crystal  symmetry  theory  result
C$_2$H$_4$N$_2$O$_4$  P$\bar{1}$, No. 2  r²SCAN+rVV10  mean C Bader volume 6.2 Å³; mean H Bader volume 5.3 Å³; mean O Bader volume 14.8 Å³; mean N Bader volume 8.8 Å³
KAgTe  P63/mmc  r²SCAN+rVV10  mean K Bader volume 21.2 Å³; mean Ag Bader volume 27.4 Å³; mean Te Bader volume 43.5 Å³
Rh$_2$ZrSi  Cmcm, No. 63  DFT (r2SCAN)  mean Rh Bader volume 18.4 Å³; mean Zr Bader volume 13.1 Å³; mean Si Bader volume 11.5 Å³
RbSnIO$_6$  P6$_3$22, No. 182  DFT (r2SCAN)  mean Rb Bader volume 27.3 Å³; mean Sn Bader volume 10.4 Å³; mean I Bader volume 8.7 Å³; mean O Bader volume 16.4 Å³